Q: What does RPBE//r2SCAN+rVV10 give for the reaction Cl* + H* → HCl(g) (recombinative desorption) at the two atoms of one dimer (Si-Cl and Si-H) on otherwise clean Si(001)-2×1, with one As atom just under the site (2.36 nm² cell) (remark: not checked against measurements)?
A: The energy change of reaction, final state = separated products is 2.32 eV.

Q: What does r2SCAN+rVV10 give for the reaction HfI4 → HfI3* + I* at a full inhibitor layer of ethanol (bound by EtOH → C2H5O* + ½ H2; 6.7 per nm²), less one molecule per cell, on clean tungsten (110) surface (1.48 nm² cell) (remark: not checked against measurements; the inhibitors move aside, over an unknown barrier; the reference layer relaxed to a lower form)?
A: The reaction energy before product desorption, relative to the separated reactants is -0.77 eV.

Q: What does optB88-vdW//rev-vdW-DF2 give for the surface reaction CH<sub>3</sub>CH<sub>2</sub>CH<sub>2</sub>CH<sub>2</sub>_ads → CH<sub>3</sub>CH<sub>2</sub>CH<sub>2</sub>CH_ads + H_ads on NiAl(110), Al/Ni termination (remark: not checked against measurements)?
A: The energy of reaction with all species adsorbed separately is 0.39 eV.

Q: What does rev-vdW-DF2 give for the reaction Ir(CH2CHCHCH2)* + O* → Ir(CH2CHCCH2)* + OH* on Ir(211) (remark: this method puts whole depositions too far uphill)?
A: The energy of reaction with all species adsorbed separately is 0.40 eV.

Q: What does optB88-vdW//rev-vdW-DF2 give for the reaction HMe-amd* → Me-amd* + H* on Si-terminated MnP-type RhSi(011) (axes b < a < c) (HMe-amd: N,N'-dimethylacetamidine, Me-amd: N,N'-dimethylacetamidinate) (remark: not checked against measurements)?
A: The energy of reaction with all species adsorbed separately is -0.22 eV.

Task: estimate the optB88-vdW//r2SCAN+rVV10 result for the reaction Ru(PhEt)(Et-chd) → Ru(PhEt)* + Et-chd (Ru(PhEt)(Et-chd) = (1-ethyl-1,4-cyclohexadiene)(ethylbenzene)ruthenium) at a full inhibitor layer of (dimethylamino)trimethylsilane (bound by SiMe3(NMe2) + H* → SiC3H9* + C2H7N; 2.8 per nm²), less one molecule per cell, on amorphous SiO<sub>2</sub> surface with an OH density of 4.1 nm⁻² (1.45 nm² cell) (remark: not checked against measurements; a spectator ligand has slipped on or left its metal; one patch of a glass that a learned potential made; the slab has a lower form).
Answer: energy of the separated products relative to the separated reactants 1.98 eV

Task: estimate the optB88-vdW//r2SCAN+rVV10 result for the reaction [C2H3O2]* + Zr(NMe2)4 → NMe2* + [C2H3O2]Zr(NMe2)3* (Zr(NMe2)4 = tetrakis(dimethylamido)zirconium) at a full inhibitor layer of acetic acid (bound by AcOH → C2H3O2* + ½ H2; 6.7 per nm²), less one molecule per cell, on bare Cu(111) (1.48 nm² cell) (remark: not checked against measurements).
Answer: reaction energy before product desorption, relative to the separated reactants -1.15 eV

Q: What does rev-vdW-DF2 give for the fragmentation of Si(CH<sub>3</sub>)<sub>3</sub>(OC(CH<sub>3</sub>)(CHC(CH<sub>3</sub>)(O))) adsorbed on Ru(0001) into the surface species Si(CH<sub>3</sub>)<sub>3</sub> and 2,4-pentanedionate (acac: acetylacetonate) (remark: not checked against measurements)?
A: The energy of reaction with all species adsorbed separately is -0.14 eV.

Task: estimate the RPBE//rev-vdW-DF2 result for MoO<sub>2</sub>Cl<sub>2</sub>* + Al* -> MoO<sub>2</sub>Cl* + AlCl* on Mo (111) (remark: this method puts whole depositions too far uphill).
Answer: energy of reaction with all species adsorbed separately -0.49 eV

Q: What does RPBE//rev-vdW-DF2 give for CH<sub>3</sub>CHC(O)CHCHCHC* + O* -> CH<sub>2</sub>CHC(O)CHCHCHC* + OH* on Rh (111) (remark: not checked against measurements)?
A: The energy of reaction with all species adsorbed separately is 0.37 eV.

Task: estimate the r2SCAN+rVV10//rev-vdW-DF2 result for the reaction Al(hfac)Cl* → Al(hfac)* + Cl* on Al-terminated θ-CuAl2(001) (hfac: hexafluoroacetylacetonate) (remark: this method puts whole depositions too far uphill).
Answer: energy of reaction with all species adsorbed separately 0.77 eV

Task: estimate the RPBE//r2SCAN+rVV10 result for the etch step F2(g) → 2 F (near the surface, with no covalent bond to it), with none of the surface's bonds parted (the first reaction of F2 near the Si-N back bond of (*N)2SiF2; once the site has reacted with 1 HF; the site also has a dative bond to *NH2) on β-Si3N4(0001) with 6.0 NH2 and 6.0 NH per nm² (1.50 nm² cell) (remark: not checked against measurements; its electronic state is in doubt).
Answer: energy of reaction, separated reactants to product -1.24 eV

Q: What does optB88-vdW//r2SCAN+rVV10 give for the reaction O-H* + SiMe3(NMe2) → O-SiMe3* + HNMe2 (SiMe3(NMe2) = (dimethylamino)trimethylsilane) on amorphous TiO<sub>2</sub> surface with an OH density of 4.1 nm⁻² (1.46 nm² cell) (remark: not checked against measurements; one patch of a glass that a learned potential made)?
A: The reaction energy before product desorption, relative to the separated reactants is -1.77 eV, the energy of the separated products relative to the separated reactants is -1.32 eV and the ΔE<sub>des</sub> (gaseous product) is 0.45 eV.

Q: What does ωB97M-V//r2SCAN+rVV10 give for the reaction [C2H5S]* + Hf(NMe2)4 → NMe2* + [C2H5S]Hf(NMe2)3 (Hf(NMe2)4 = tetrakis(dimethylamido)hafnium) at a full inhibitor layer of ethanethiol (bound by EtSH + OH* → C2H5S* + H2O; 3.3 per nm²) on amorphous HfO<sub>2</sub> surface with an OH density of 6.7 nm⁻² (1.19 nm² cell) (remark: not checked against measurements; in the adsorbed product the ligand only bridges to the surface; one patch of a glass that a learned potential made)?
A: The reaction energy before product desorption, relative to the separated reactants is -0.90 eV.

Q: What does rev-vdW-DF2//r2SCAN+rVV10 give for the etch step (*Si)GeF3 + *Si-F → *Si + *Si + GeF4(g) (GeF4 leaving, with a neighbour's F; once the site has reacted with 2 F2; Ge in place of the reacting Si atom) on Si(100)(2×1)-F, one F atop each dimer atom (1.18 nm² cell) (remark: r2SCAN+rVV10 missed its lab check on desorption)?
A: The reaction energy with the separated products as the final state is 2.16 eV and the energy to desorb the gaseous product is 0.38 eV.

Q: What does r2SCAN+rVV10 give for the reaction Si-O + CH3OH → Si-OCH3 + H-O of one molecule with one Si-O bond in organosilicate glass (SiCOH) with CH3/Si = 2/3 (Si<sub>27</sub>C<sub>18</sub>O<sub>45</sub>H<sub>54</sub> model) (at one 1.62 Å bond picked as typical, with the attacked Si bonded to 3 O and 1 C, and the leaving O to 2 Si at an angle of 150° to the bond) (remark: this method missed its lab check on reaction energies; the glass is a bond-switching model)?
A: The energy change on reaction, starting from the free gas and the gas-free glass (negative when favoured) is 0.16 eV.

Task: estimate the r2SCAN+rVV10//rev-vdW-DF2 result for the reaction Ir(CH3C(O)CHC(CH2)O)(acac)2* → Ir(acac)2* + CH3C(O)CHC(CH2)O* on Si-terminated IrSi(011) (axes b < a < c) (acac: acetylacetonate) (remark: this method puts whole depositions too far uphill).
Answer: energy of reaction with all species adsorbed separately -2.41 eV

Q: What does optB88-vdW//rev-vdW-DF2 give for CH<sub>3</sub>CH<sub>2</sub>CH<sub>3</sub>(ads) → CH<sub>3</sub>CH<sub>2</sub>CH<sub>2</sub>(ads) + H(ads) on Si-terminated TaSi<sub>2</sub>(10-12) (remark: not checked against measurements)?
A: The energy of reaction with all species adsorbed separately is -0.10 eV.

Q: What does r2SCAN+rVV10 give for the reaction Si-C + H2S → Si-SH + H-C of one molecule with one Si-C bond in hydrogenated amorphous silicon carbonitride (a-SiCN:H, 39 at.% H, Si<sub>36</sub>N<sub>22</sub>C<sub>28</sub>H<sub>54</sub> cell) (at one 1.84 Å bond picked as typical, with the attacked Si bonded to 2 N and 2 C, and the leaving C to 2 H and 2 Si at angles of 106°, 113° and 114° to the bond) (remark: this method missed its lab check on reaction energies; the glass is a bond-switching model)?
A: The energy change on reaction, starting from the free gas and the gas-free glass (negative when favoured) is 0.72 eV.

Q: What does r2SCAN+rVV10 give for the reaction ZnEt2 → C4H9Zn* + H* (by C-H scission, on the surface's metal atoms; ZnEt2 = diethylzinc) on bare TiN(100) surface (1.16 nm² cell) (remark: not checked against measurements)?
A: The reaction energy before product desorption, relative to the separated reactants is -0.32 eV.

Task: estimate the ωB97M-V//r2SCAN+rVV10 with a CCSD(T) cluster correction result for the reaction NH2* → NH* + H* (decomposition of an adsorbed fragment; the group's H moves to a surface C atom that is bonded to its site) at two bonded surface atoms (Si-NH2 and bare C) on otherwise H-saturated 4H-SiC(11-20) (1.07 nm² cell) (remark: not checked against measurements).
Answer: reaction energy (negative = exothermic) 0.38 eV

Q: What does RPBE//rev-vdW-DF2 give for the reaction cyclo[CH(SiCl)CHCHCHCH]* → cyclo[CH(Si)CHCHCHCH]* + Cl* on Ni/Si-terminated NiSi(010) (axes b < a < c) (remark: not checked against measurements)?
A: The energy of reaction with all species adsorbed separately is 0.46 eV.

Task: estimate the r2SCAN+rVV10//rev-vdW-DF2 result for the reaction CoCp2* → Co(Cp)* + (Cp)* on Al/Co-terminated CoAl(110) (remark: this method puts whole depositions too far uphill; the program warned about an electronic state; the energy of spin polarization is rev-vdW-DF2's; the slab's lower magnetic state isn't used).
Answer: energy of reaction with all species adsorbed separately -1.45 eV

Q: What does r2SCAN+rVV10//rev-vdW-DF2 give for Mo(NH<sub>2</sub>)Cl<sub>4</sub>* + H* → Mo(NH<sub>2</sub>)Cl<sub>3</sub>* + HCl* on the Mo/N-terminated β-Mo<sub>2</sub>N(001) surface (remark: this method puts whole depositions too far uphill; may include the slab's own magnetism)?
A: The energy of reaction with all species adsorbed separately is 1.35 eV.